| Crystal | Symmetry | Method | Result |
|---|---|---|---|
| L10 MnIr | P4/mmm | r2SCAN meta-GGA | mean Bader charge (Mn) 0.85 e; mean Bader charge (Ir) -0.85 e |
| Y2Ni3RuGa4 | P-4m2, tetragonal | r2SCAN meta-GGA | colour CIELAB (L*) 80; colour CIELAB (a*) -1; colour CIELAB (b*) 8; colour CIELAB (C*) 8 |
| LiBaSbS3 | Pbam, orthorhombic | r²SCAN+rVV10 shifted to the HSE06 gap | onset of direct absorption at 1 per μm 2.96 eV; calculated onset above band gap 0.24 eV; onset of direct absorption at 10 per μm 3.34 eV; direct absorption at 589 nm 0.00 per μm; efficiency of an ideal solar cell 0.5 μm thick by direct absorption 5.0 % |
| C22H27Cl2NSn | C2, monoclinic | r²SCAN+rVV10 | nearest neighbours (H–C) 1.08 Å; nearest neighbours (C–C) 1.39 Å; nearest neighbours (N–C) 1.49 Å; nearest neighbours (Sn–C) 2.15 Å; nearest neighbours (H–Cl) 2.55 Å |
| RbBiGeO4 | P2_1/m, monoclinic | HSE06 hybrid DFT | calculated least direct gap 4.57 eV; calculated band gap with spin-orbit coupling 4.17 eV; calculated least direct gap with spin-orbit coupling 4.17 eV |
| Na2SrCeO4 | P2/m, monoclinic | r2SCAN meta-GGA | energy above hull 30 meV/atom; cohesive energy 5.13 eV/atom; density 4.62 g/cm³ |
| Ba3Sc2O5I2 | I4/mmm, tetragonal | r²SCAN+rVV10 | mean Bader charge (Ba) 1.50 e; mean Bader charge (Sc) 2.03 e; mean Bader charge (O) -1.42 e; mean Bader charge (I) -0.73 e |
| Y3Au2Ge4 | C2/m | r2SCAN meta-GGA | colour CIELAB (L*) 75; colour CIELAB (a*) 2; colour CIELAB (b*) 2; colour CIELAB (C*) 3 |
| RuZn2 | I41/amd | r2SCAN meta-GGA | Curie temperature 396 K; mean field temperature 539 K; Curie Weiss temperature 539 K; magnon bandwidth 481 meV |
| C12H13N3O2S | P-1, triclinic | r²SCAN+rVV10 | energy above hull 214 meV/atom; cohesive energy 4.87 eV/atom; density 1.50 g/cm³ |
| Ni5Pt4Au | P4/mmm, tetragonal | r2SCAN meta-GGA | colour CIELAB (L*) 86; colour CIELAB (a*) 1; colour CIELAB (b*) 4; colour CIELAB (C*) 4 |
| RbFe2Cl8 | C2/m, monoclinic | r²SCAN+U+rVV10 | states at the Fermi level per eV per atom of its element (Fe 3d) 0.036; states at the Fermi level per eV per atom of its element (Cl 3p) 0.14 |
| RbInW2O8 | P-3m1 | r2SCAN meta-GGA | electrons per atom (filled shells, W 5d) 3.2; band centre from the valence band top (filled shells, W 5d) -3.19 eV; electrons per atom (filled shells, O 2p) 4.8; band centre from the valence band top (filled shells, O 2p) -1.70 eV |
| LiAgMgCl4 | Imma, orthorhombic | r²SCAN shifted to the HSE06 gap | refractive index at long wavelengths 1.74; electronic permittivity 3.02; refractive index at 589 nm 1.76; birefringence at long wavelengths 0.016; birefringence at 589 nm 0.017; Abbe number 43 |
| Li2VCl4 | Cmmm, orthorhombic | r²SCAN+U | shear modulus 17.3 GPa; Young's modulus 42.8 GPa; Poisson ratio 0.24; density 2.52 g/cm³; hydrostatic bulk modulus 26.8 GPa; universal anisotropy index 0.23 |
| Mg2Ru2Ge | P4/mbm, tetragonal | r2SCAN meta-GGA | interband ε2 (3 eV) 14; interband ε2 (5 eV) 8.9 |